Compound; Symmetry; Method; E_form [eV atom⁻¹]
HfSSe; R3m; PBE+D3(BJ); -1.33